Task: estimate the rev-vdW-DF2//r2SCAN+rVV10 result for Sn(NMe2)4 adsorbed on fluorinated rutile TiO2(110), with 5.2 terminal F and 5.2 bridging F per nm² (coverage 0.87 per nm², intact) (remark: not checked against measurements; the gap nearly closes, so it's sensitive to the cell and method; depends on the slab's thickness; the surface is metastable, as it has a lower form).
Answer: binding energy to the surface (negative if bound) -1.35 eV

Task: estimate the optB88-vdW//rev-vdW-DF2 result for MoI4 adsorbed on Si-terminated Mo3Si(110) precovered with 17.7 Mo per nm² (1.35 nm² cell) (remark: the same calculation in rev-vdW-DF2 missed its lab check on clean surfaces; an adsorbed state may be short-lived; it may split as it lands).
Answer: ΔE_ads (negative for stable adsorption) -7.21 eV

Q: What does ωB97M-V//r2SCAN+rVV10 give for Mo(CO)6 adsorbed on GaN(0001), with OH on three in four of the top Ga atoms and H2O on the rest (coverage 0.95 per nm², intact) (remark: not checked against measurements; the slab has an unscreened polarization field; the surface is metastable, as it has a lower form)?
A: The binding energy to the surface (negative if bound) is -0.44 eV.

Q: What does r2SCAN+rVV10 give for GaMe3 adsorbed on Si(100)-(2×1), with one Br on each dimer atom (coverage 0.85 per nm², intact) (remark: not checked against measurements; at best metastable, as a reacted form is lower in r2SCAN+rVV10)?
A: The binding energy to the surface (negative if bound) is -0.43 eV.

Q: What does rev-vdW-DF2//r2SCAN+rVV10 give for GaEt3 adsorbed on Ge(100)-(2×1), with one OH and one H on each dimer, and every OH on the same side of the row (coverage 0.78 per nm², intact) (remark: not checked against measurements; at best metastable, as a reacted form is lower in r2SCAN+rVV10)?
A: The binding energy to the surface (negative if bound) is -1.03 eV.

Q: What does optB88-vdW//rev-vdW-DF2 give for Ni(dmap)2 adsorbed on Ni/Si-terminated NiSi(111) precovered with 13.0 Si per nm² (1.54 nm² cell, dmap: 1-dimethylamino-2-propoxide) (remark: the same calculation in rev-vdW-DF2 missed its lab check on clean surfaces; the search may have missed a lower arrangement of the layer)?
A: The ΔE_ads (negative for stable adsorption) is -1.99 eV.

Q: What does RPBE//rev-vdW-DF2 give for TiBr₄ adsorbed on Al-terminated Al₃Ti(110) with 17.1 × 10¹⁴ atoms/cm² of predeposited Al (1.4 nm² cell) (remark: the same calculation in rev-vdW-DF2 missed its lab check on clean surfaces)?
A: The ΔE_ads (negative for stable adsorption) is 0.13 eV.

Task: estimate the r2SCAN+rVV10//rev-vdW-DF2 result for MoOCl₃ adsorbed on Cl-precovered Mo(110) with 8.0 Cl atoms per nm² (1.12 nm² cell) (remark: the same calculation in rev-vdW-DF2 missed its lab check on clean surfaces; the layer rearranges into a higher form than its reference, and a lower one may exist).
Answer: ΔE_ads (negative for stable adsorption) -1.04 eV

Q: What does optB88-vdW//rev-vdW-DF2 give for the AlCl₃/CoAl(110) adsorption system (Al/Co-terminated, 3.3 PF₃/nm² preadsorbed) (0.91 nm² cell) (remark: the same calculation in rev-vdW-DF2 missed its lab check on clean surfaces)?
A: The ΔE_ads (negative for stable adsorption) is -1.92 eV.

Q: What does RPBE//rev-vdW-DF2 give for Co(acac)3 adsorbed on Si-terminated CoSi2(111) precovered with 5.4 Cl per nm² (1.49 nm² cell, acac: acetylacetonate) (remark: the same calculation in rev-vdW-DF2 missed its lab check on clean surfaces)?
A: The ΔE_ads (negative for stable adsorption) is 2.11 eV and the E_ads − E_ads(clean surface), positive if weaker is 0.58 eV.

Task: estimate the r2SCAN+rVV10//rev-vdW-DF2 result for Ru(chd)(CO)3 adsorbed on Al-terminated RuAl(100) precovered with 22.3 Ru per nm² (1.61 nm² cell, chd: 1,3-cyclohexadiene) (remark: the same calculation in rev-vdW-DF2 missed its lab check on clean surfaces; the surface itself rearranges; may include the slab's own magnetism; the layer rearranges into a higher form than its reference, and a lower one may exist; an adsorbate's ring lies on the surface, and has nearly left its metal; it may split as it lands; the search may have missed a lower arrangement of the layer).
Answer: ΔE_ads (negative for stable adsorption) -5.44 eV

Q: What does rev-vdW-DF2//r2SCAN+rVV10 give for the SiH₂I₂/GaAs(110) adsorption system with a bare substrate (coverage 0.74 per nm², intact) (remark: the same calculation in r2SCAN+rVV10 missed its lab check; at best metastable, as a reacted form is lower in r2SCAN+rVV10)?
A: The binding energy to the surface (negative if bound) is -0.72 eV.